Relaxed structures from a DFT study of interstitial F at the C core of the basal 30° Shockley partial in SiC (P63mc)

They can include metastable forms and reference structures, such as a clean host or a free molecule. Learned potentials proposed many of the starting structures, and made any amorphous part.

The defect in the dipole's cell (C448FSi448, charge +3), relaxed in r2SCAN:
897
Lattice="19.1785 -20.1684 -0.681 18.2296 20.1684 0.7312 0 0 12.3107" pbc="T T T"
C 15.35 -0.336 0.034
C 20.709 -0.314 0.016
Si 20.818 -2.204 0.135
C 17.266 -17.957 0.184
Si 20.829 -17.33 0.196
C 20.884 -15.441 0.249
C 20.899 -5.355 0.243
Si 19.108 -4.733 0.226
C 19.057 -2.836 0.152
C 24.433 -2.803 0.193
Si 15.489 -2.226 0.174
Si 26.205 -2.151 0.215
C 15.55 -15.433 0.279
Si 19.112 -14.807 0.257
C 19.14 -12.913 0.289
C 24.5 -12.926 0.315
Si 15.588 -12.286 0.323
Si 20.925 -12.29 0.291
C 15.594 -10.404 0.324
C 20.932 -10.398 0.302
Si 17.372 -9.773 0.301
Si 22.714 -9.766 0.324
C 17.365 -7.879 0.283
C 22.707 -7.863 0.319
Si 15.586 -7.264 0.297
Si 20.92 -7.248 0.284
C 15.566 -5.376 0.267
Si 13.786 -4.763 0.307
Si 24.472 -4.705 0.282
C 13.739 -2.86 0.257
C 13.805 -12.901 0.363
C 10.257 -10.39 0.433
C 26.288 -10.405 0.385
Si 12.039 -9.776 0.378
Si 28.071 -9.772 0.449
C 12.035 -7.895 0.359
Si 10.252 -7.296 0.431
Si 26.284 -7.221 0.392
C 10.247 -5.424 0.445
C 26.28 -5.303 0.361
Si 10.256 -2.407 0.438
C 28.067 -7.856 0.473
Si 8.471 -4.801 0.523
Si 29.895 -4.704 0.533
C 31.671 -5.348 0.589
C 8.476 -2.918 0.58
C 29.934 -2.797 0.584
C 3.209 -2.845 0.678
Si 4.982 -2.224 0.675
Si 31.752 -2.194 0.674
Si 8.589 0.268 0.706
C 5.051 -0.328 0.776
C 31.873 -0.295 0.814
Si 3.305 0.315 0.79
Si 35.416 0.323 0.827
Si 30.148 0.355 0.883
C 3.418 2.204 0.879
C 8.832 2.123 1.01
C 30.201 2.248 1.012
Si 7.032 2.798 0.953
Si 33.743 2.85 0.95
C 7.085 4.689 1.001
Si 5.297 5.341 0.968
Si 7.11 7.859 1.042
Si 28.486 2.984 1.141
Si 10.696 5.298 1.125
Si 32.022 5.382 1.064
C 10.69 7.211 1.124
C 12.494 4.676 1.248
C 28.489 4.831 1.164
Si 26.709 5.43 1.247
C 26.708 7.301 1.238
Si 12.473 7.855 1.203
Si 28.487 7.909 1.177
C 12.464 9.755 1.213
Si 24.924 10.401 1.237
C 24.927 12.28 1.236
Si 12.473 12.921 1.243
C 25.001 2.255 1.331
Si 12.518 2.779 1.345
C 23.184 4.755 1.329
Si 16.079 5.35 1.32
Si 21.402 5.378 1.345
C 16.054 7.245 1.279
C 21.385 7.266 1.312
Si 17.828 7.878 1.303
Si 23.151 7.902 1.29
C 17.818 9.766 1.293
C 23.149 9.778 1.273
Si 14.249 10.39 1.259
Si 19.595 10.401 1.297
C 14.252 12.292 1.28
C 19.602 12.293 1.306
Si 17.826 12.915 1.311
Si 23.155 12.907 1.282
C 17.849 14.806 1.341
C 23.17 14.79 1.317
Si 16.079 15.437 1.335
Si 21.404 15.43 1.347
C 14.336 2.184 1.408
C 19.709 2.215 1.43
Si 17.918 2.837 1.42
Si 23.221 2.872 1.382
C 17.868 4.725 1.354
C 16.125 17.335 1.391
Si 17.918 17.963 1.416
C 23.353 -0.299 1.547
Si 19.805 0.321 1.532
Si 25.072 0.361 1.468
C 17.993 19.859 1.493
C 12.642 -0.366 1.636
C 18.052 -0.324 1.554
Si 14.441 0.295 1.566
C 19.925 -17.959 1.72
Si 18.165 -17.327 1.734
C 16.396 -2.847 1.715
C 21.736 -2.825 1.695
Si 18.152 -2.213 1.675
Si 23.501 -2.189 1.697
C 18.213 -15.439 1.79
Si 16.448 -14.803 1.819
Si 21.789 -14.813 1.798
C 21.817 -12.916 1.828
Si 18.253 -12.289 1.833
C 18.261 -10.402 1.839
Si 20.04 -9.769 1.838
C 14.699 -7.884 1.846
C 20.033 -7.872 1.825
Si 18.25 -7.255 1.815
C 18.229 -5.366 1.777
C 23.584 -5.337 1.822
Si 16.445 -4.743 1.786
Si 21.784 -4.723 1.775
C 27.206 -2.721 1.823
Si 12.836 -2.25 1.801
C 16.47 -12.913 1.853
Si 12.926 -12.272 1.915
Si 23.605 -12.294 1.852
C 12.929 -10.398 1.908
C 23.61 -10.397 1.87
Si 14.706 -9.773 1.867
Si 25.393 -9.765 1.914
C 25.388 -7.851 1.92
Si 12.919 -7.274 1.885
Si 23.598 -7.236 1.862
C 12.902 -5.388 1.868
Si 27.191 -4.665 1.904
Si 9.364 -9.776 1.984
C 9.361 -7.903 1.975
Si 7.587 -7.281 2.038
Si 28.966 -7.231 2.028
C 28.975 -5.319 2.042
Si 11.123 -4.788 1.973
C 11.086 -2.87 2.009
C 7.594 -5.405 2.069
Si 5.832 -4.753 2.124
Si 29.051 -2.169 2.123
Si 32.582 -4.726 2.151
C 5.866 -2.858 2.187
C 32.629 -2.825 2.211
Si 7.648 -2.264 2.161
Si 2.339 -2.209 2.227
Si 34.432 -2.203 2.257
C 7.782 -0.37 2.264
C 2.407 -0.314 2.307
Si 0.657 0.32 2.319
Si 5.994 0.291 2.313
C 29.279 -0.293 2.419
C 34.52 -0.307 2.354
Si 32.774 0.332 2.378
Si 27.646 0.555 2.36
Si 4.333 2.824 2.438
C 6.114 2.177 2.458
C 32.847 2.22 2.483
Si 31.107 2.873 2.548
C 4.39 4.715 2.491
Si 9.776 2.733 2.633
C 9.79 4.647 2.63
C 31.126 4.754 2.609
Si 7.998 5.311 2.565
C 8.008 7.221 2.586
C 27.625 2.373 2.707
Si 29.376 5.428 2.692
C 29.376 7.297 2.708
Si 9.792 7.849 2.653
C 9.787 9.755 2.677
Si 11.569 10.391 2.742
Si 25.854 2.932 2.831
C 25.829 4.795 2.805
Si 13.397 5.329 2.79
C 13.376 7.23 2.754
C 18.723 7.256 2.848
C 24.043 7.283 2.827
Si 15.155 7.867 2.805
Si 20.493 7.888 2.848
Si 25.815 7.908 2.784
C 15.144 9.759 2.804
C 20.486 9.772 2.834
C 25.815 9.778 2.768
Si 16.925 10.395 2.829
Si 22.26 10.404 2.818
C 11.569 12.301 2.767
C 16.931 12.292 2.844
C 22.266 12.291 2.823
Si 15.153 12.914 2.829
Si 20.493 12.915 2.847
C 11.605 2.131 2.883
C 22.365 2.23 2.941
Si 15.243 2.825 2.935
C 15.194 4.713 2.857
C 20.531 4.736 2.894
Si 18.747 5.364 2.886
Si 24.052 5.404 2.85
C 15.176 14.808 2.858
C 20.513 14.802 2.88
Si 18.745 15.435 2.891
C 18.787 17.33 2.948
C 26.077 -0.245 3.04
C 17.043 2.205 2.967
Si 20.578 2.851 2.954
C 15.408 -0.338 3.092
C 20.717 -0.313 3.095
Si 17.155 0.311 3.069
Si 22.458 0.339 3.06
C 19.059 -2.835 3.229
Si 15.501 -2.227 3.243
Si 20.822 -2.203 3.212
C 17.267 -17.957 3.264
Si 20.831 -17.331 3.273
C 20.885 -15.442 3.327
Si 19.113 -14.808 3.335
C 15.57 -5.379 3.342
C 20.901 -5.354 3.321
Si 19.109 -4.732 3.304
C 13.755 -2.873 3.322
C 24.454 -2.788 3.267
Si 26.237 -2.135 3.292
Si 11.782 0.25 3.258
C 15.551 -15.434 3.358
C 13.806 -12.903 3.442
C 19.14 -12.913 3.367
C 24.499 -12.924 3.393
Si 15.588 -12.286 3.4
Si 20.926 -12.29 3.368
C 15.594 -10.404 3.4
C 20.933 -10.398 3.38
Si 17.372 -9.773 3.378
Si 22.714 -9.766 3.402
C 12.035 -7.895 3.437
C 17.365 -7.88 3.36
C 22.707 -7.863 3.397
Si 15.587 -7.265 3.375
Si 20.92 -7.247 3.362
C 26.284 -5.302 3.435
Si 13.792 -4.765 3.383
Si 24.48 -4.698 3.357
C 10.257 -10.391 3.514
C 26.288 -10.405 3.462
Si 12.038 -9.775 3.455
Si 28.071 -9.772 3.526
C 28.068 -7.857 3.55
Si 10.253 -7.293 3.5
Si 26.286 -7.22 3.468
C 10.248 -5.424 3.515
Si 8.476 -4.795 3.607
Si 29.896 -4.713 3.612
Si 10.229 -2.326 3.634
C 31.672 -5.352 3.667
C 8.474 -2.921 3.679
C 3.214 -2.844 3.75
C 29.938 -2.81 3.668
Si 4.991 -2.222 3.743
Si 31.755 -2.196 3.756
C 5.068 -0.327 3.822
C 31.876 -0.297 3.908
Si 3.316 0.313 3.85
Si 8.586 0.262 3.882
Si 35.419 0.322 3.91
Si 30.152 0.36 3.94
C 3.421 2.203 3.955
Si 7.031 2.805 4.035
Si 33.745 2.849 4.029
Si 5.297 5.344 4.046
C 8.811 2.138 4.099
C 30.219 2.242 4.094
C 7.081 4.695 4.08
Si 32.023 5.381 4.142
Si 7.111 7.858 4.12
C 10.218 -0.51 4.162
Si 28.507 2.951 4.205
C 28.487 4.805 4.248
Si 10.702 5.3 4.197
C 10.692 7.213 4.199
C 12.507 4.69 4.32
Si 26.711 5.423 4.323
C 26.709 7.294 4.317
Si 12.474 7.855 4.278
Si 28.487 7.909 4.257
C 12.465 9.755 4.289
Si 14.249 10.389 4.337
Si 24.925 10.401 4.315
C 24.928 12.282 4.315
Si 12.474 12.918 4.321
C 25.006 2.27 4.404
Si 12.547 2.801 4.407
C 17.87 4.727 4.43
C 23.185 4.756 4.406
Si 16.081 5.353 4.395
Si 21.402 5.378 4.422
C 16.054 7.248 4.355
C 21.385 7.266 4.39
Si 17.829 7.879 4.38
Si 23.152 7.9 4.367
C 17.818 9.766 4.371
C 23.15 9.777 4.351
Si 19.595 10.401 4.374
C 14.253 12.291 4.357
C 19.602 12.293 4.384
Si 17.826 12.915 4.389
Si 23.156 12.909 4.358
C 17.85 14.805 4.42
C 23.172 14.792 4.391
Si 16.08 15.436 4.414
Si 21.406 15.431 4.423
Si 25.116 0.396 4.52
C 14.368 2.192 4.477
C 19.715 2.216 4.506
Si 17.924 2.839 4.495
Si 23.219 2.876 4.457
C 16.126 17.334 4.472
Si 17.918 17.963 4.497
C 18.068 -0.321 4.631
C 23.396 -0.291 4.624
Si 14.555 0.299 4.622
Si 19.815 0.322 4.61
C 17.994 19.858 4.577
C 12.863 -0.371 4.686
C 19.929 -17.96 4.799
Si 18.167 -17.328 4.813
C 16.398 -2.847 4.792
C 21.746 -2.818 4.771
Si 18.157 -2.211 4.752
Si 23.516 -2.186 4.772
C 18.214 -15.44 4.868
Si 16.449 -14.802 4.898
Si 21.788 -14.811 4.876
C 16.47 -12.912 4.931
C 21.817 -12.914 4.906
Si 18.254 -12.289 4.911
Si 23.606 -12.295 4.93
C 18.26 -10.402 4.917
C 23.61 -10.397 4.948
Si 14.709 -9.778 4.944
Si 20.04 -9.769 4.916
C 14.708 -7.895 4.924
C 20.033 -7.872 4.902
Si 18.25 -7.255 4.893
Si 23.599 -7.235 4.938
C 12.932 -5.421 4.945
C 18.229 -5.365 4.855
C 23.587 -5.333 4.896
Si 16.445 -4.742 4.863
Si 21.787 -4.72 4.852
C 27.199 -2.734 4.906
Si 12.884 -2.265 4.867
Si 12.926 -12.273 4.993
C 12.928 -10.398 4.987
Si 25.394 -9.765 4.991
C 25.389 -7.85 4.997
Si 12.933 -7.288 4.962
Si 11.16 -4.838 5.037
Si 27.188 -4.675 4.981
Si 9.365 -9.769 5.062
C 9.365 -7.89 5.055
Si 7.588 -7.276 5.117
Si 28.966 -7.234 5.107
C 7.592 -5.403 5.149
C 28.973 -5.323 5.12
C 11.176 -3.007 5.053
Si 5.827 -4.755 5.201
Si 32.582 -4.728 5.229
Si 7.602 -2.248 5.232
Si 29.027 -2.186 5.187
C 5.844 -2.868 5.265
C 32.629 -2.828 5.292
Si 2.349 -2.209 5.304
Si 34.432 -2.204 5.337
C 7.616 -0.356 5.339
C 2.428 -0.314 5.383
C 29.18 -0.278 5.428
C 34.517 -0.308 5.437
Si 0.668 0.318 5.397
Si 5.926 0.304 5.394
Si 32.774 0.333 5.455
C 6.099 2.189 5.537
Si 4.329 2.833 5.516
C 32.85 2.22 5.564
Si 31.114 2.875 5.625
C 4.387 4.72 5.569
Si 8.003 5.31 5.639
Si 27.62 0.541 5.742
Si 9.804 2.742 5.69
C 9.801 4.653 5.704
C 31.127 4.753 5.688
C 8.009 7.221 5.664
Si 9.793 7.848 5.73
C 27.603 2.336 5.775
Si 29.375 5.419 5.768
C 13.377 7.236 5.832
C 29.375 7.29 5.786
C 9.788 9.754 5.755
C 25.817 9.779 5.845
Si 11.57 10.39 5.82
C 11.569 12.3 5.845
C 10.264 -0.502 5.893
C 11.656 2.162 5.938
Si 25.829 2.937 5.917
C 15.198 4.72 5.935
C 25.828 4.793 5.885
Si 13.403 5.339 5.865
Si 24.048 5.405 5.929
C 18.722 7.256 5.926
C 24.044 7.284 5.905
Si 15.156 7.869 5.883
Si 20.492 7.888 5.926
Si 25.817 7.908 5.861
C 15.144 9.761 5.882
C 20.486 9.772 5.912
Si 16.926 10.395 5.907
Si 22.26 10.405 5.895
C 16.93 12.292 5.922
C 22.267 12.293 5.9
Si 15.153 12.913 5.906
Si 20.494 12.916 5.924
C 15.176 14.807 5.937
C 17.054 2.209 6.044
C 22.368 2.232 6.017
Si 15.258 2.834 6.006
Si 20.579 2.851 6.032
C 20.531 4.737 5.972
Si 18.746 5.364 5.964
C 20.516 14.803 5.957
Si 18.747 15.436 5.969
C 18.793 17.331 6.027
Si 11.91 0.274 6.131
Si 22.47 0.342 6.137
C 15.456 -0.333 6.178
C 20.727 -0.31 6.172
C 26.067 -0.263 6.163
Si 17.185 0.315 6.154
C 17.267 -17.957 6.342
C 19.063 -2.832 6.307
C 24.452 -2.792 6.35
Si 15.514 -2.222 6.326
Si 20.826 -2.2 6.289
Si 20.832 -17.331 6.352
C 15.551 -15.434 6.436
C 20.886 -15.442 6.404
Si 19.114 -14.807 6.413
C 19.141 -12.913 6.444
Si 20.926 -12.29 6.446
C 17.365 -7.88 6.438
Si 20.921 -7.247 6.439
C 15.571 -5.377 6.422
C 20.902 -5.352 6.397
Si 19.111 -4.73 6.381
Si 24.478 -4.703 6.436
C 13.762 -2.867 6.413
Si 26.235 -2.169 6.387
C 13.806 -12.903 6.519
C 24.502 -12.928 6.47
Si 15.588 -12.286 6.479
C 15.593 -10.404 6.48
C 20.933 -10.398 6.458
C 26.289 -10.405 6.54
Si 12.037 -9.773 6.534
Si 17.372 -9.773 6.456
Si 22.715 -9.765 6.479
C 12.034 -7.891 6.515
C 22.708 -7.862 6.473
Si 15.587 -7.263 6.452
Si 26.285 -7.223 6.546
C 26.282 -5.306 6.514
Si 13.793 -4.76 6.461
Si 10.261 -2.299 6.523
C 10.257 -10.391 6.589
Si 28.071 -9.773 6.604
C 28.067 -7.858 6.628
Si 10.255 -7.281 6.585
C 10.255 -5.404 6.599
C 31.668 -5.348 6.745
Si 8.483 -4.778 6.673
Si 29.891 -4.71 6.688
C 8.496 -2.895 6.726
C 29.925 -2.796 6.74
C 3.217 -2.844 6.833
Si 4.995 -2.221 6.825
Si 31.746 -2.199 6.83
Si 8.682 0.251 6.78
C 5.067 -0.328 6.925
Si 3.317 0.313 6.944
C 31.842 -0.297 6.971
Si 35.417 0.322 6.987
Si 30.128 0.377 7.023
C 3.422 2.202 7.035
Si 7.051 2.789 7.101
Si 33.745 2.85 7.108
Si 5.302 5.338 7.122
C 8.854 2.118 7.154
C 30.208 2.247 7.168
C 7.091 4.684 7.156
Si 32.024 5.381 7.221
Si 7.112 7.858 7.196
Si 28.5 2.946 7.302
C 28.478 4.795 7.322
Si 10.703 5.301 7.275
C 10.692 7.213 7.279
Si 28.486 7.908 7.333
C 12.511 4.704 7.398
Si 26.705 5.423 7.405
C 16.053 7.248 7.435
C 26.709 7.294 7.395
Si 12.475 7.855 7.357
Si 23.152 7.901 7.445
C 12.465 9.754 7.368
C 17.818 9.767 7.449
C 23.15 9.778 7.428
Si 14.249 10.39 7.415
Si 24.925 10.402 7.392
C 14.251 12.292 7.435
C 24.928 12.283 7.392
Si 12.472 12.919 7.399
Si 23.156 12.91 7.437
C 14.377 2.201 7.548
C 24.999 2.268 7.489
Si 12.563 2.825 7.466
Si 23.211 2.878 7.539
C 17.868 4.728 7.511
C 23.183 4.757 7.485
Si 16.08 5.354 7.476
Si 21.4 5.379 7.501
C 21.384 7.267 7.468
Si 17.828 7.879 7.459
Si 19.595 10.401 7.452
C 19.602 12.293 7.461
Si 17.826 12.915 7.466
C 17.849 14.805 7.497
C 23.173 14.793 7.472
Si 16.079 15.436 7.491
Si 21.407 15.431 7.503
Si 25.093 0.395 7.64
C 19.713 2.217 7.585
Si 17.923 2.841 7.576
C 16.126 17.334 7.55
Si 17.918 17.963 7.574
C 12.845 -0.342 7.699
C 18.07 -0.32 7.72
C 23.382 -0.294 7.705
Si 14.563 0.31 7.672
Si 19.815 0.323 7.692
C 17.993 19.859 7.653
Si 18.16 -2.21 7.833
C 19.927 -17.959 7.876
Si 18.166 -17.326 7.89
C 18.214 -15.439 7.946
C 18.232 -5.365 7.932
Si 16.449 -4.742 7.942
Si 21.785 -4.721 7.931
C 16.405 -2.846 7.874
C 21.742 -2.819 7.851
Si 12.871 -2.228 7.943
Si 23.51 -2.188 7.855
Si 16.449 -14.802 7.975
Si 21.791 -14.814 7.953
C 16.471 -12.912 8.008
C 21.819 -12.916 7.983
Si 18.254 -12.289 7.988
Si 23.606 -12.296 8.006
C 18.261 -10.402 7.994
C 23.61 -10.398 8.024
Si 14.704 -9.772 8.022
Si 20.041 -9.769 7.993
C 14.697 -7.881 8.001
C 20.033 -7.872 7.979
Si 12.917 -7.267 8.039
Si 18.251 -7.255 7.97
Si 23.599 -7.236 8.016
C 12.902 -5.377 8.022
C 23.586 -5.335 7.975
C 27.192 -2.742 7.991
Si 12.925 -12.273 8.068
C 12.927 -10.398 8.063
Si 9.364 -9.772 8.137
Si 25.394 -9.766 8.069
C 9.363 -7.896 8.127
C 25.389 -7.851 8.075
Si 11.127 -4.749 8.118
Si 27.185 -4.681 8.064
Si 7.589 -7.274 8.191
Si 28.966 -7.233 8.185
C 7.599 -5.395 8.22
C 28.973 -5.32 8.198
C 11.089 -2.797 8.152
Si 5.836 -4.749 8.277
Si 32.579 -4.725 8.307
C 5.878 -2.854 8.342
Si 7.663 -2.248 8.303
Si 29.016 -2.187 8.271
C 32.622 -2.823 8.368
Si 2.342 -2.209 8.38
Si 34.427 -2.203 8.413
C 7.812 -0.36 8.402
C 2.411 -0.314 8.458
C 29.149 -0.273 8.505
C 34.503 -0.306 8.509
Si 0.66 0.32 8.473
Si 6.01 0.287 8.455
Si 32.754 0.335 8.534
F 10.481 -0.08 8.599
C 6.124 2.175 8.61
C 32.841 2.22 8.64
Si 4.339 2.822 8.591
C 4.393 4.713 8.645
Si 31.105 2.875 8.712
Si 8.003 5.309 8.716
C 8.009 7.22 8.741
Si 9.797 2.732 8.761
C 9.798 4.644 8.784
C 31.123 4.753 8.764
Si 29.371 5.418 8.848
Si 9.793 7.849 8.808
C 9.788 9.754 8.833
Si 27.604 0.542 8.913
C 27.592 2.337 8.865
C 13.376 7.235 8.914
C 29.374 7.29 8.859
Si 25.815 7.909 8.939
C 25.816 9.779 8.922
Si 11.57 10.39 8.898
C 11.569 12.3 8.923
C 11.671 2.199 9.016
Si 25.82 2.937 9.008
C 15.193 4.716 9.018
C 25.824 4.794 8.966
Si 13.399 5.337 8.951
Si 18.744 5.365 9.044
Si 24.046 5.406 9.009
C 18.721 7.257 9.005
C 24.043 7.284 8.983
Si 15.156 7.869 8.963
Si 20.492 7.889 9.004
C 15.144 9.761 8.96
C 20.485 9.772 8.989
Si 16.925 10.396 8.985
Si 22.26 10.405 8.972
C 16.93 12.293 8.999
C 22.266 12.292 8.976
Si 15.151 12.914 8.984
Si 20.493 12.915 9.002
C 15.174 14.809 9.014
C 20.514 14.802 9.034
Si 18.746 15.435 9.046
Si 11.985 0.371 9.122
C 17.045 2.207 9.125
C 22.359 2.232 9.096
Si 15.249 2.83 9.09
Si 20.574 2.852 9.112
C 20.528 4.738 9.051
C 18.79 17.33 9.103
C 20.71 -0.312 9.25
C 26.038 -0.267 9.236
Si 17.162 0.313 9.237
Si 22.449 0.339 9.218
C 15.412 -0.333 9.26
C 17.265 -17.956 9.417
Si 20.832 -17.331 9.427
C 19.058 -2.834 9.388
C 24.445 -2.795 9.43
Si 15.507 -2.225 9.401
Si 20.82 -2.202 9.369
C 15.551 -15.433 9.512
C 20.886 -15.442 9.481
Si 19.114 -14.807 9.49
C 19.141 -12.913 9.522
C 24.5 -12.925 9.548
Si 20.926 -12.29 9.523
C 20.933 -10.398 9.535
Si 17.372 -9.773 9.533
C 17.366 -7.88 9.514
Si 15.588 -7.265 9.529
Si 20.92 -7.248 9.517
C 15.571 -5.378 9.497
C 20.9 -5.354 9.475
Si 13.794 -4.765 9.536
Si 19.109 -4.731 9.46
Si 24.475 -4.704 9.516
C 13.757 -2.87 9.478
Si 26.226 -2.167 9.472
C 13.806 -12.902 9.596
Si 15.588 -12.286 9.554
C 15.594 -10.404 9.554
C 26.288 -10.405 9.617
Si 12.038 -9.774 9.609
Si 22.714 -9.766 9.557
C 12.035 -7.892 9.59
C 22.707 -7.863 9.551
Si 10.255 -7.288 9.649
Si 26.284 -7.224 9.625
C 26.28 -5.307 9.594
C 10.257 -10.389 9.665
Si 28.071 -9.773 9.682
C 28.067 -7.857 9.706
C 10.252 -5.411 9.664
C 31.666 -5.345 9.822
Si 8.476 -4.799 9.764
Si 29.889 -4.703 9.769
C 8.464 -2.911 9.845
C 29.919 -2.787 9.821
Si 10.238 -2.362 9.835
C 3.214 -2.844 9.903
Si 4.99 -2.222 9.894
Si 31.739 -2.194 9.909
C 5.066 -0.326 9.968
Si 3.314 0.313 9.999
C 31.827 -0.292 10.051
Si 8.518 0.297 10.056
Si 35.415 0.323 10.061
Si 30.1 0.38 10.144
C 3.422 2.203 10.108
C 8.835 2.139 10.248
C 30.196 2.253 10.249
Si 7.029 2.808 10.184
Si 33.743 2.851 10.185
C 7.085 4.693 10.235
Si 5.297 5.343 10.2
Si 32.022 5.382 10.298
Si 7.111 7.858 10.274
Si 28.479 2.952 10.403
C 28.479 4.805 10.398
Si 10.699 5.301 10.356
C 10.69 7.212 10.356
Si 12.473 7.854 10.437
Si 28.486 7.91 10.408
C 12.464 9.754 10.447
C 12.503 4.698 10.487
Si 26.705 5.427 10.485
C 16.052 7.246 10.514
C 21.384 7.267 10.545
C 26.708 7.298 10.472
Si 17.827 7.879 10.537
Si 23.151 7.902 10.523
C 17.817 9.767 10.526
C 23.149 9.779 10.505
Si 14.248 10.391 10.493
Si 19.595 10.401 10.53
Si 24.925 10.403 10.468
C 14.251 12.293 10.513
C 19.602 12.293 10.539
C 24.928 12.283 10.466
Si 12.471 12.921 10.477
Si 17.826 12.915 10.544
Si 23.156 12.909 10.511
C 23.171 14.793 10.543
C 14.348 2.187 10.633
C 24.988 2.26 10.567
Si 12.545 2.817 10.573
Si 23.21 2.875 10.617
C 17.866 4.725 10.59
C 23.18 4.757 10.563
Si 16.077 5.351 10.557
Si 21.4 5.379 10.579
C 17.849 14.806 10.575
Si 16.079 15.437 10.568
Si 21.405 15.431 10.577
C 16.125 17.334 10.625
Si 17.918 17.963 10.65
Si 25.069 0.374 10.72
C 19.707 2.215 10.665
Si 17.916 2.838 10.657
C 17.992 19.859 10.728
C 9.872 -0.708 10.808
C 12.696 -0.376 10.762
C 18.047 -0.322 10.801
C 23.35 -0.295 10.767
Si 14.483 0.293 10.757
Si 19.801 0.321 10.772
C 21.735 -2.824 10.927
Si 18.15 -2.212 10.913
Si 23.499 -2.185 10.931
C 19.928 -17.96 10.952
Si 18.166 -17.327 10.967
C 18.213 -15.439 11.023
Si 21.786 -14.809 11.031
Si 18.249 -7.255 11.048
C 18.227 -5.365 11.01
Si 16.443 -4.741 11.021
Si 21.783 -4.723 11.008
C 16.391 -2.844 10.955
Si 12.86 -2.284 11.01
Si 16.448 -14.802 11.052
C 16.47 -12.911 11.085
C 21.816 -12.913 11.061
Si 12.926 -12.27 11.145
Si 18.253 -12.289 11.066
Si 23.605 -12.295 11.085
C 12.929 -10.396 11.14
C 18.26 -10.401 11.072
C 23.61 -10.398 11.103
Si 14.711 -9.779 11.099
Si 20.04 -9.769 11.071
Si 25.393 -9.765 11.147
C 14.71 -7.896 11.078
C 20.032 -7.872 11.057
Si 12.936 -7.294 11.117
Si 23.598 -7.238 11.094
C 12.935 -5.427 11.098
C 23.583 -5.338 11.053
Si 27.187 -4.675 11.142
C 27.192 -2.739 11.066
Si 9.365 -9.77 11.214
C 9.365 -7.891 11.205
C 25.388 -7.851 11.154
Si 11.161 -4.866 11.199
C 11.174 -3.041 11.242
Si 7.586 -7.282 11.27
Si 28.966 -7.231 11.262
C 7.587 -5.407 11.301
C 28.973 -5.319 11.276
Si 5.82 -4.761 11.356
Si 32.581 -4.725 11.383
C 5.829 -2.874 11.423
C 32.626 -2.823 11.441
Si 7.576 -2.264 11.405
Si 29.015 -2.159 11.363
Si 2.347 -2.209 11.458
Si 34.429 -2.202 11.488
C 7.57 -0.355 11.532
C 2.426 -0.313 11.534
Si 0.665 0.319 11.549
Si 5.882 0.31 11.548
C 29.141 -0.257 11.629
C 34.511 -0.305 11.58
Si 32.765 0.336 11.607
C 6.096 2.191 11.689
C 32.842 2.223 11.715
Si 4.323 2.836 11.67
C 4.386 4.722 11.723
Si 31.103 2.876 11.789
C 31.124 4.756 11.84
Si 7.999 5.312 11.797
C 8.008 7.221 11.82
C 27.586 2.376 11.937
Si 9.787 2.747 11.858
C 9.794 4.651 11.863
Si 29.374 5.429 11.921
C 29.376 7.298 11.934
Si 9.793 7.848 11.886
C 9.787 9.754 11.911
C 25.82 4.802 12.041
Si 13.395 5.332 12.033
C 13.375 7.231 11.993
Si 15.155 7.868 12.041
Si 25.815 7.911 12.017
C 15.143 9.76 12.038
C 25.816 9.782 11.999
Si 11.569 10.391 11.976
Si 22.26 10.405 12.05
C 11.569 12.301 12.001
C 11.615 2.133 12.094
Si 25.83 2.941 12.071
C 15.188 4.709 12.095
C 20.53 4.737 12.129
Si 18.746 5.364 12.12
Si 24.046 5.409 12.086
C 18.722 7.256 12.082
C 24.042 7.287 12.06
Si 20.492 7.888 12.082
C 20.486 9.772 12.067
Si 16.925 10.395 12.063
C 16.93 12.292 12.077
C 22.267 12.293 12.054
Si 15.152 12.915 12.062
Si 20.493 12.916 12.079
C 15.175 14.809 12.091
C 20.515 14.803 12.111
Si 18.747 15.436 12.124
C 10.133 -0.582 12.223
C 25.947 -0.286 12.241
C 17.032 2.204 12.205
C 22.36 2.23 12.176
Si 15.234 2.82 12.174
Si 20.575 2.851 12.19
C 18.791 17.331 12.18
Si 11.831 0.249 12.308
Si 17.128 0.311 12.315
Si 22.449 0.337 12.291
Si 27.581 0.559 12.293
